Simulation summary

* Ca3Au2AgTl3 (P-62m), +1.5% biaxial strain in the (0001) plane: PBEsol volume 24.1 Å³/atom
* CsPbCO₃F (P6̄m2): LAK (remark: doubtful: it includes the strain energy of another functional's geometry) formation energy -2.05 eV/atom
* In2Al2BP5 (Cm), +1.2% biaxial strain in the (010) plane: PET-MAD-S 1.6 (machine-learned potential) volume 20.7 Å³/atom
* ReTe₂Cl₁₂ (P1̄), ε = +2.4% along [001], all other strain components zero: rev-vdW-DF2 magnetic moment 0.20 μB/atom
* MoCo4Al5 (P4/mmm): r2SCAN shear modulus (Hill average) 111.2 GPa, Young's modulus (Hill average) 280.4 GPa, elastic constant C11 318.7 GPa, elastic constant C12 132.7 GPa, elastic constant C13 143.9 GPa, elastic constant C33 278.3 GPa
* TmZnIn (P6₃/mmc): r2SCAN volume 22.5 Å³/atom
* NbFe₄Rh (F4̄3m), ↑↑ spin arrangement: LDA magnetic moment 0.99 μB/atom
* Ru₃PtPdNi₇ (Pmmm): SevenNet-l3i5 (machine-learned potential) lowest optical phonon at the zone centre (negative if imaginary) 79.61 cm⁻¹
* In₂NP (P3m1), ordering with P3m1 symmetry, 12% of pairs unlike: LDA (remark: doubtful: it includes the strain energy of another functional's geometry) formation energy -0.12 eV/atom
* ZrPd₅Zn (P4/mmm): SG4 density of states within about 0.2 eV of the Fermi level 0.552 states/eV per atom, shear modulus (Hill average) 62.18 GPa, Young's modulus (Hill average) 165.3 GPa, elastic constant C11 229.9 GPa, elastic constant C12 119.4 GPa, elastic constant C13 138.9 GPa
* Rb₂KCu₃Bi₂ (R3̄m): PBEsol volume 30.4 Å³/atom
* Mo₂TiCrN₄ (Imma): PBEsol+DMFT largest lasting moment of a d shell in the paramagnet 2.698 μB, largest instantaneous moment of a d shell 2.963 μB
* PbMgSe₂ (Pmc2₁): r2SCAN electron effective mass 0.57 m_e
* FeGeAl (I4mm): HSE06 magnetic moment 0.33 μB/atom
* PbZnSe₂ (I4̄2d): PBEsol hole mass (harmonic mean over directions) 1.129 m_e
* K₂Ag (P6/mmm): MACE-MPA-0 (machine-learned potential) formation energy 0.18 eV/atom
* Nb₂Sn₃Ge (Fdd2): PET-MAD-S 1.6 (machine-learned potential) bulk modulus 105 GPa
* ZrNbCAs (P3̄m1): r2SCAN lattice constant a 3.407 Å, lattice constant c 24.41 Å, density 7.336 g/cm³, mean distance to the nearest neighbour 2.400 Å, shortest distance from Nb to its first shell of neighbours 2.260 Å, longest distance from Nb to its first shell of neighbours 2.278 Å
* In2Ge2O7 (P43212), on the lattice of Y2Ge2O7: r2SCAN (remark: without LO-TO splitting) highest zone-center phonon 857 cm-1
* Fe₃Ni (P4/mmm): PBEsol+SOC density of states within about 0.2 eV of the Fermi level 1.096 states/eV per atom, largest spin moment on one atom 2.662 μB, largest orbital moment on one atom, in size 0.058 μB
* Fe2Co4AlIn (P4/nmm): PBEsol formation energy -0.14 eV/atom
* InAlTe2 (I4/mcm), started as C2/c: r2SCAN median energy of the optical transitions 3.627 eV, energy relative to the I4/mcm structure 0 meV/atom
* NiGe (P6₃/mmc): HSE06 density of states within about 0.2 eV of the Fermi level 0.352 states/eV per atom, mean Fermi velocity 9.531 10⁵ m/s
* Mn₄HgGaC₂ (P6̄m2): SCAN calculated band gap 0.00 eV
* TaPd (P4/mmm): HSE12s calculated band gap 0.00 eV
* InAl₅SbAs₅ (P3m1), pressurized to 1 GPa: r2SCAN onset of strong absorption (10 per μm) 2.906 eV, reflectance at 589 nm 30.43 %, refractive index at 589 nm 3.459, extinction coefficient at 589 nm 0.076, refractive index at 193 nm 1.318, extinction coefficient at 193 nm 2.673
* FeN₃O₃Br (P6₃mc): HSE06+D3 (remark: doubtful) hole mass (harmonic mean over directions) 4.818 m_e
* NaNbS2 (P-6m2), -3% biaxial strain in the (0001) plane: r2SCAN (remark: doubtful) hole mass (harmonic mean over directions) 0.725 m_e
* Zn₂Ge₂PAs₃ (Fmm2): PET-OMat-S (machine-learned potential) energy relative to the C2 order 17.66 meV/atom
* AlAu5P (P4/mmm): r2SCAN density of states within about 0.2 eV of the Fermi level 0.326 states/eV per atom
* Mg₂ZnAl (P1): LDA density of states within about 0.4 eV of the Fermi level 0.332 states/eV per atom
* EuAgTeF (P4/nmm), +3% [110] uniaxial strain: PBEsol mean transverse strain -1.095 %